First-principles data

BiMgMnO6 in P-1 / r²SCAN / average phonon frequency of the Bi atoms: 134 1/cm / average phonon frequency of the Mg atoms: 268 1/cm / average phonon frequency of the Mn atoms: 318 1/cm / average phonon frequency of the O atoms: 423 1/cm
Gd2SCl4 in C2/c / r²SCAN / average phonon frequency of the Gd atoms: 102 1/cm / average phonon frequency of the S atoms: 248 1/cm / average phonon frequency of the Cl atoms: 165 1/cm
BaMn(SeO4)2 in R-3 / r2SCAN+U / average phonon frequency of the Ba atoms: 80 1/cm / average phonon frequency of the Mn atoms: 182 1/cm / average phonon frequency of the Se atoms: 335 1/cm / average phonon frequency of the O atoms: 436 1/cm
CaB4O6F2 in P-1 / r²SCAN / average phonon frequency of the Ca atoms: 203 1/cm / average phonon frequency of the B atoms: 908 1/cm / average phonon frequency of the O atoms: 590 1/cm / average phonon frequency of the F atoms: 322 1/cm